Computed values

## CaLaCu2Si4 in Amm2, #38
r2SCAN meta-GGA results
N(E) within ~0.4 eV of E_F: 0.295 states/eV per atom

## SrPbH2O2ClBr in P3m1, 2 + 2 superlattice
MACE-MPA-0 (machine-learned potential) results
cell volume per atom: 20.3 Å³ per atom

## Nb2Mo5W5 in P2/c, 2 + 2 superlattice
GGA-PBEsol results
cell volume per atom: 15.8 Å³ per atom

## Cr2Ga in I4/mmm, #139
AM05 results
formation energy: -0.08 eV/atom